Simulation summary

titanium(II) telluride (P4/nmm) | r²SCAN+D4 | net magnetic moment μ 0.00 μ_B/atom
CdKBSe$_3$ (Cc) | r²SCAN+rVV10 | ΔE$_f$ -0.69 eV atom⁻¹
SnTiF$_6$ (R$\bar{3}$) | DFT-r2SCAN (remark: without LO-TO splitting) | highest phonon wavenumber at q = 0 (without LO–TO splitting) 594 cm^-1
In$_2$Ag$_2$Te$_3$Se (C2), temperature: 900, bands: hse06, carriers: holes, doping: 19 | AMSET without the carriers' screening of phonons (r²SCAN's bands fitted to HSE06's, with spin-orbit coupling) | Seebeck coefficient calculated with AMSET at 900 K and a hole concentration of 10¹⁹ cm⁻³ 429 uV/K
SnZnLi$_2$Te$_4$ (112) surface (I$\bar{4}$) | r²SCAN+rVV10 | E$_{surf}$ 0.48 J m⁻²
NiMgO$_2$ (P4/mmm), temperature: 300 | Boltzmann equation in PET-OMat, on a structure that the potential relaxed and DFT didn't | average phonon thermal conductivity at 300 K from Boltzmann transport with an ML potential 23.32 W m⁻¹ K⁻¹ | κ$_{ph}$ at 300 K along the most thermally conductive direction, from the BTE using a machine learning potential (MLP) 23.87 W m⁻¹ K⁻¹ | κ$_L$ along the lowest-κ direction at 300 K (MLIP, BTE) 22.22 W m⁻¹ K⁻¹ | max/min LTC anisotropy at 300 K (MLIP-BTE) 1.07 | mean phonon thermal conductivity κ$_{ph}$ at 300 K for isotopically pure material (Boltzmann transport, machine-learned force field) 24.08 W m⁻¹ K⁻¹ | MLIP-BTE average phonon linewidth normalized by frequency at 300 K 1.46 %
BiKTe$_2$ (R$\bar{3}$m) | r²SCAN+rVV10 | density ρ 5.75 g/cm^3 | signed distance to the hull of all other phases (positive above) -60 meV atom⁻¹ | E$_{coh}$ 2.85 eV atom⁻¹
monoclinic aluminum orthoniobate | Meep, on r²SCAN with the gap of HSE06 | extinction ratio of the wire-grid polariser at a wavelength of 193 nm 34.6 dB | TM transmittance of the wire-grid polarizer at 193 nm 19 %
312 MAX phase SnTi$_3$C$_2$ | DFT-r2SCAN | net magnetic moment μ 0.00 μ_B/atom
MgSn4Te5 (I4/m) | evGW0 | calculated bandgap 0.41 eV
SiOF$_6$ (Cm) | BSE on r²SCAN | oxygen K-edge XANES linear dichroic signal 24.27 Mb | BSE core-exciton binding energy of the first O K-edge peak 9.1 eV
Ta2V4O9 (Pbcn) | r²SCAN+U with independent particles and r²SCAN+U's gap | spread in the absorption edge across light polarizations 0.03 eV | ε$_∞$ (IPA) 6.18 | optical absorption coefficient α at 589 nm 13.07 per μm | photovoltaic efficiency limit for an absorber thickness of 50 nm 19.3 %
RuZnS$_4$ (P2$_1$/c) | DFT-HSE06 | net magnetic moment μ 0.00 μ_B/atom
Os$_2$Pa (P6$_3$/mmc) | DFT-r2SCAN | average volume per atom 17.9 Å³/atom
Li4In11Sb (I4/mmm) | r²SCAN+rVV10 | net magnetic moment μ 0.00 μ_B/atom
Ga$_3$TlO$_6$ (Cm), temperature: 300, carriers: electrons, doping: 19 | DFT-r2SCAN | electron drift mobility along the second-best axis at T = 300 K from AMSET 169 cm2/V·s | fraction of electron scattering due to polar phonons in the pure crystal at 300 K 86 % | polar optical phonon scattering rate of electrons in the pure crystal at 300 K 38.9 per ps | AMSET-calculated mobility at 300 K for an electron concentration of 10¹⁹ cm⁻³ 175 cm2/V·s | AMSET n-type conductivity at 300 K for n = 10¹⁹ cm⁻³ 281 S/cm | peak n-type thermoelectric power factor S²σ at 300 K along the most favorable axis, from AMSET 3.5 μW/(cm K²)
In$_3$Cd$_7$Rb$_4$Sb$_{13}$ (R3m) | r²SCAN+rVV10 | net magnetic moment μ 0.00 μ_B/atom
LaTlSe$_2$ (Fd$\bar{3}$m) | r²SCAN+rVV10 | K$_0$ 43 GPa
Ge$_2$ON$_2$ (Imm2) | DFT-r2SCAN | conduction-band effective mass 0.34 m_0
In$_3$La$_4$ (I4/mmm) | DFT-r2SCAN | median-to-maximum ratio of the plasma frequencies along the three principal axes 1 | flat-surface absorptance averaged over the solar spectrum 39 % | daylight transmittance at a film thickness of 10 nm 23 % | Q$_{LSP}$ (−ε′/ε″) at 350 nm 0.58 | 350 nm reflectivity 54 % | difference in reflectivity between polarization directions at a wavelength of 350 nm 3 points
PdZr$_2$Hf (Cmcm) | DFT-PBEsol | shear modulus G 35 GPa | Young modulus 96 GPa
InAuMgS$_3$ (R3m) | HSEsol | static dielectric constant 9.1
Pd$_{12}$P$_2$H$_5$ (P4mm) | anisotropic Eliashberg theory in PBEsol | T$_c$ (aniso. Eliashberg) 2.0 K
Tm$_3$As$_2$S$_3$ (110) surface (I4/mmm) | DFT-r2SCAN | E$_{surf}$ 0.75 J m⁻²
Al$_8$Li$_{63}$N$_8$ (P3m1), wavelength: 800, thickness: 10 | DFT-r2SCAN | minimum principal-axis plasma energy ħω_p,min 0.00 eV | median-to-maximum ratio of the plasma frequencies along the three principal axes 1 | 800 nm reflectivity 97 % | Q$_{LSP}$ (−ε′/ε″) at 800 nm 15.48 | L* colour parameter 99 | CIELAB a* -2
MgSbSe2I (P21/m) | HSE06+D3 | calculated minimum direct band gap 1.69 eV | density ρ 5.09 g/cm^3
WIn$_2$O$_4$ (P$\bar{3}$m1) | DFT-HSE06 | net magnetic moment μ 0.00 μ_B/atom
Cu$_{64}$O (Amm2) | r²SCAN, from the optical spectrum | plasma frequency of the conduction electrons 4.43 eV
BiSnSbTe (R3m) | r²SCAN+rVV10 | K$_0$ 36 GPa
HgTe (P3221) | r²SCAN+D4 | net magnetic moment μ 0.00 μ_B/atom
MnNaTe$_2$ (P$\bar{3}$m1) | DFT-r2SCAN | shear modulus G 14 GPa | Young modulus 37 GPa
BiNaSiS$_4$ (P4/nnc) | DFT-r2SCAN | K$_0$ 15 GPa